Calculated properties

optB88-vdW//rev-vdW-DF2 gives the dissociation of adsorbed Ir(MeCp)(cyclo[CCH$_{2}$CH$_{2}$CHCHCH$_{2}$CH$_{2}$CH]) into adsorbed Ir(MeCp) and adsorbed cyclo[CCH$_{2}$CH$_{2}$CHCHCH$_{2}$CH$_{2}$CH] on iridium(100) (remark: this method puts whole depositions too far uphill; an adsorbate's ring lies on the surface, and has nearly left its metal) a reaction energy with each species adsorbed separately of -0.34 eV.
HISS gives the Li$_{\mathrm{Zn}}$-N$_{\mathrm{O}}$ associate in monoclinic InGaZnO$_{4}$ (space group P2/m, no. 10) (cation-ordered structure, O site coordinated by 2 Ga + 2 Zn, average distance 2.03 Å, total magnetic moment 2 μB for q = +2 and 1 μB for q = +1, metastable configuration for q = +2) (remark: one charge is never the lowest (negative U); such values missed their lab check) a 0 K emission peak width (FWHM) for capture of a CBM electron by the +2 charge state of 0.50 eV.
DD-PBE0 on HSE06 geometries gives Co$_{\mathrm{i}}$ in α-Al$_{2}$O$_{3}$ (charge 0, spin 1/2, about C1 symmetry, nucleus: Al with 5 O at 1.83 to 1.99 Å, 2.38 Å from the atom with the most spin) (remark: this charge is never the stable one; the isotropic part lacks core polarization) a ²⁷Al isotropic hyperfine coupling constant of -34.6 MHz and a b(²⁷Al) = (A$_{∥}$ − A$_{iso}$)/2 of -0.66 MHz.
r2SCAN meta-GGA predicts that a Zn atom (bonded to 5 O; 2.75 Å from the defect) at an O vacancy with one H 2.4 Å away (charge -1; as H on metal; the missing O was bonded to 1 In and 2 Zn; the metals nearest to the vacant site are Zn at 1.5 Å, Zn at 1.6 Å, In at 2.4 Å, Zn at 2.8 Å and Zn at 2.9 Å) in amorphous indium gallium zinc oxide with an atomic ratio of In:Ga:Zn = 5:1:6 (remark: such values missed their lab check; a learned potential made the glass; it may ionize in a larger cell; metals trap two of the electrons, and in HSE06 such forms are almost never as stable as charge +1) has a C_Q (e²qQ/h) of ⁶⁷Zn of 21.2 MHz and an EFG tensor asymmetry of 0.89.
DFT (PBEsol) gives the band of the antisymmetric Si-H stretch of SiH2 bonded to two Ge (one mode per cell) at the reacting site before the step SiH2* → Si* + H2(g) (bridging the two atoms of one dimer (Ge and Ge)) on otherwise H-covered Si(001)-2×1, with its top layer of Ge (2.4 nm² cell) a d$_{avg}$ of the bonds involved in the stretching mode of 1.499 Å.
ωB97X-D3(BJ) predicts that the BCl$_{2}$I + HI → BClI$_{2}$ + HCl protolysis transition state in the gas phase (singlet-state reaction) has an imaginary frequency ν‡ (absolute value) of 948 1/cm and a Hirshfeld fragment charge (first reactant) of -0.15 e.
r²SCAN+rVV10 gives a C atom (in C6H16HfN2; bonded to 3 H and N; one of 2 alike) of the adsorbed product of the step O-H* + O-Hf(NEtMe)3* → (O)2Hf(NEtMe)2* + HNEtMe (earlier: Hf(NEtMe)4 binds at O-H and loses NEtMe as HNEtMe) on HfO$_{2}$ (amorphous, 6.7 surface OH per nm²) (surface coverage 0.84 nm⁻²) (remark: one small patch, and a learned potential made the glass; the product may have lower forms) a min. C-H bond distance of 1.09 Å, a maximum C–H bond length of 1.11 Å, an internuclear distance of the carbon-nitrogen bond of 1.44 Å and a Δz above the uppermost heavy atom of the adsorbate-free surface of 2.0 Å.
r2SCAN meta-GGA gives Se on O's site in monoclinic ZrO2 (space group P21/c) (charge +2, on the O site with 3 Zr at 2.05 to 2.16 Å) a net Bader charge of one oxygen atom located 3.6 Å from the centre of the defect of -1.36 e, a net Bader charge of one zirconium atom located 3.9 Å from the centre of the defect of 2.67 e, a net Bader charge of one oxygen atom located 4.3 Å from the centre of the defect of -1.34 e and a net Bader charge of one oxygen atom located 4.6 Å from the centre of the defect of -1.33 e.